DFT results

Within r²SCAN, monoclinic Au3 Ir2 La6 Pt1 in #12 is found to have a Fermi-level DOS including spin-orbit effects of 0.58 per eV per atom.
Within r²SCAN, orthorhombic Cd1 Li3 Si1 in #63 is found to have a free-carrier plasma frequency of 4.09 eV, a root-mean-square Fermi velocity of 7.56 ×10⁵ m/s, a resistivity–mean free path product (ρλ) of 23.7 ×10⁻¹⁶ Ω m², a minimum plasma frequency of 3.41 eV, a largest principal plasma frequency of 4.39 eV and an electrical resistivity times electron mean free path (ρ·λ) for transport along the best axis of 21.3 ×10⁻¹⁶ Ω m².
tetragonal Al2 Hf9 In1 in #123 was studied in r²SCAN, where its avg. Bader charge (Hf) equals 0.35 e, its avg. Bader charge (In) equals -1.29 e and its avg. Bader charge (Al) equals -0.93 e.
SrRh2SnSb in P4/nmm was studied in r²SCAN, where its principal component of the electric field gradient at the antimony site equals -18.3 ×10²¹ V/m², its EFG asymmetry parameter η at the Sb site equals 0.00, its size of the Sb NMR quadrupolar coupling CQ equals 241 MHz and its highest-frequency Sb NQR line equals 72.3 MHz.
Ni3Pd2In8 in Cmmm was studied in r²SCAN, where its electronic DOS at the Fermi energy equals 0.43 per eV per atom.
Within r²SCAN, monoclinic Bi3 F1 O4 in #15 is found to have an energy offset between the first and second valence bands of 0.42 eV.
Within r2SCAN+U+rVV10, triclinic Cl2 Cs2 I4 Mo1 in #2 is found to have a magnitude of the spin contribution to the molybdenum magnetic moment in the presence of SOC of 2.12 μ_B and a total ms (with SOC) of 2.05 μB per formula unit.
Within r2SCAN+rVV10, tetragonal Li1 Rb1 Se5 U2 in #140 is found to have a saturation magnetic polarisation Js of 0.20 T.